First-principles data

NbB₂ in contact with BeTe(001) by r2SCAN with HSE06 band edges (remark: this method failed a lab check: a barrier's change between two contacts on one III–V crystal; this method failed a lab check: a barrier's change between two nitrides or other such compounds on Si or Ge) => n-type barrier height 1.82 eV, p-type barrier height 0.587 eV
YSi₂(103) [I4₁/amd] contact on MoTe₂(0001) [P6₃/mmc] by r2SCAN+rVV10 with HSE06 band edges (remark: this method failed a lab check: a barrier's change between two metals on one substrate) => n-type barrier height 0.291 eV, p-type barrier height 0.917 eV